- reaction MoO(PhEt)* → MoO* + PhEt* on Mo(111), PhEt: ethylbenzene: harmonic transition-state theory on RPBE//rev-vdW-DF2 log₁₀ of the forward rate constant kf (s⁻¹) at 200 °C 4.8, log₁₀ of the forward rate constant kf (s⁻¹) at 300 °C 6.3, log₁₀ of the forward rate constant kf (s⁻¹) at 400 °C 7.3, log10 of the reverse rate constant in s⁻¹ at 300 °C, per site at unit coverages 8.6
- the reaction Al(dmap)(CH3)* → Al(CH3)* + dmap* on Al/Ni-terminated NiAl(110), dmap: 1-dimethylamino-2-propoxide: harmonic transition-state theory on optB88-vdW//rev-vdW-DF2 (remark: the same calculation in rev-vdW-DF2 missed its lab check on barriers; no saddle was found on the path) log₁₀ of the forward rate constant kf (s⁻¹) at 200 °C 4.9, log₁₀ of the forward rate constant kf (s⁻¹) at 300 °C 6.6, log₁₀ of the forward rate constant kf (s⁻¹) at 400 °C 7.8, log10 of the reverse rate constant in s⁻¹ at 300 °C, per site at unit coverages 12.2
- dissociation of adsorbed Si₃H₈ into SiH₃SiHSiH₃* and H* on Si-terminated t-MoSi₂(112) (tetragonal): harmonic transition-state theory on rev-vdW-DF2 (remark: this method missed its lab check on barriers) log₁₀ of the forward rate constant kf (s⁻¹) at 200 °C 8.6, log₁₀ of the forward rate constant kf (s⁻¹) at 300 °C 9.2, log₁₀ of the forward rate constant kf (s⁻¹) at 400 °C 9.6, log10 of the reverse rate constant in s⁻¹ at 300 °C, per site at unit coverages -1.0, log10 of the reaction probability per incident gas molecule at 300 °C -2.8
- CH₃CH₂NHCH₃(a) → CH₃CHNHCH₃(a) + H(a) on NiSi(111)-Ni/Si: harmonic transition-state theory on rev-vdW-DF2 (remark: this method missed its lab check on barriers; a much lower path may exist; no saddle was found on the path) log₁₀ of the forward rate constant kf (s⁻¹) at 200 °C 2.6, log₁₀ of the forward rate constant kf (s⁻¹) at 300 °C 4.8, log₁₀ of the forward rate constant kf (s⁻¹) at 400 °C 6.3, log10 of the reverse rate constant in s⁻¹ at 300 °C, per site at unit coverages 1.7, log10 of the reaction probability per incident gas molecule at 300 °C -0.1